Simulation summary

We ran r²SCAN+rVV10 on the reaction O-H* + ZnEt2 → O-ZnEt* + C2H6 (ZnEt2 = diethylzinc) at a full inhibitor layer of butanethiol (bound by BuSH + OH* → C4H9S* + H2O; 3.3 per nm²) on amorphous HfO2 with 6.7 OH/nm² (in-plane cell area 1.19 nm²) (remark: one patch of a glass that a learned potential made) and found that its H–C distance between the reacting atoms in the transition state is 1.49 Å, its Zn–O distance between the reacting atoms in the transition state is 2.92 Å, its O–H distance between the reacting atoms in the transition state is 1.18 Å and its Zn–C distance between the reacting atoms in the transition state is 2.10 Å.